Computed values

We ran r2SCANh on ilmenite-type MgSnO3 in R-3 and found that its net moment is 0.00 μB per atom.

When dysprosium pyrogermanate in C2/m is calculated with hybrid DFT (HSE06) (remark: 4f moments left out), the net moment is 0.00 μB per atom.

When Au3Ge in I4/mmm is calculated with DFT (r2SCAN), the net moment is 0.00 μB per atom.

When Ca3SbN in P63/mmc is calculated with r2SCAN+rVV10, the net moment is 0.00 μB per atom.

When LaFe2Al10 in Cmcm is calculated with DFT (r2SCAN), the net moment is 0.00 μB per atom.

When NaLiO2 in P63/mmc is calculated with r2SCANh, the net moment is 0.00 μB per atom.

When ErMnO3 in Pnma is calculated with r2SCAN+U (remark: 4f moments left out), the net moment is 0.80 μB per atom.

We ran DFT (r2SCAN) on ZnLi2SiTe4 in I-42m and found that its net moment is 0.00 μB per atom.

When TlHfTe2 in P-3m1 is calculated with DFT (r2SCAN), the net moment is 0.00 μB per atom.

We ran DFT (r2SCAN) on RuCa2Ge2 in C2/m and found that its net moment is 0.00 μB per atom.

We ran DFT (r2SCAN) on Ta3ScN4 in Pm-3m and found that its net moment is 0.00 μB per atom.

We ran r2SCAN+rVV10 on In2TeS5 in P1 and found that its net moment is 0.00 μB per atom.

We ran DFT (r2SCAN) on Hf2GeC in P63/mmc and found that its net moment is 0.00 μB per atom.

When Ti3CN2 in C2/m is calculated with DFT (r2SCAN), the net moment is 0.00 μB per atom.

When InSc3O6 in Cmc21 is calculated with DFT (r2SCAN), the net moment is 0.00 μB per atom.

We ran DFT (r2SCAN) on CoMg2CuN2 in Pmmm and found that its net moment is 0.00 μB per atom.